* In3Ga2P5 in Imm2: optB86b-vdW calculated E_gap 0.79 eV
* hexagonal Cu6ZnGe in P-6m2: SevenNet-0 (machine-learned potential) polycrystalline shear modulus in the Voigt-Reuss-Hill approximation 22.56 GPa, Hill Young's modulus E_H 63.58 GPa, elastic stiffness constant C11 142.7 GPa, elastic stiffness constant C12 100.4 GPa, elastic stiffness constant C13 97.87 GPa, elastic stiffness constant C33 175.9 GPa
* orthorhombic Mg2Zn2STe3 in Pmm2, +2% strain applied along the [100] axis: PET-MAD-S 1.6 (machine-learned potential) volume per atom 28.5 Å3/atom
* tetragonal VGeO4 in I-4, -3% strain applied along the [001] axis: MS-PBEl net magnetization 0.17 μ_B/atom
* SrCu2SiS3Se in P1: hybrid DFT (HSE06) volume per atom 21.6 Å3/atom
* orthorhombic TiW2C2 in Immm, cell parameters taken from TiV2C2: hybrid DFT (HSE06) calculated E_gap 0.00 eV
* cubic ordered Ba0.75Ca0.25 in Fm-3m: MS2 density of states N(E) averaged over approximately E_F ± 0.2 eV 1.644 states/eV per atom
* tetragonal SrYAl4 in I-4m2: SevenNet-0 (machine-learned potential) ΔH_f -0.31 eV atom⁻¹
* Rb2GeF4Br2 in I4/mmm: DFT (r2SCAN) lowest q = 0 optical phonon frequency ν_opt (minus sign if imaginary) 28.86 cm-1, average high-frequency dielectric constant 2.264, directionally averaged long-wavelength refractive index 1.505, linear birefringence (e-ray index minus o-ray index) 0.096
* tetragonal CsZn4BiAs2 in P4/mmm, -2% strain applied along the [001] axis: DFT (r2SCAN) lowest q = 0 optical phonon frequency ν_opt (minus sign if imaginary) -43.91 cm-1
* rhombohedral Pt3TeSe5 in R3: r2SCAN+D3(BJ) volume per atom 21.6 Å3/atom
* monoclinic InGaSTe2 in Cc, under biaxial strain of -1.5% in the (001) plane: r2SCAN+D3(BJ)-ATM calculated E_g^dir 1.671 eV
* cubic VMnIn2 in F-43m: DFT (r2SCAN) volume per atom 19.8 Å3/atom
* hexagonal MnO in P63mc: hybrid DFT (HSE06) (remark: not the ground state; doubtful) calculated E_gap 0.30 eV; vs measured: MnO (Fm-3m): band gap 3.7 eV
* monoclinic Al3GaN3P in Cm: hybrid DFT (HSE06) harmonic average of the effective mass of holes over crystal directions 0.405 m₀, ΔE_mix vs. Cm Ga4N3P and Cm Al4N3P 5.777 meV/atom
* tetragonal Ti2Nb2N3 in I4/mmm: DFT (PBEsol) density of states N(E) averaged over approximately E_F ± 0.2 eV 0.453 states/eV per atom, polycrystalline shear modulus in the Voigt-Reuss-Hill approximation 162.2 GPa, Hill Young's modulus E_H 406.9 GPa, elastic stiffness constant C11 554.3 GPa, elastic stiffness constant C12 126.9 GPa, elastic stiffness constant C13 135.9 GPa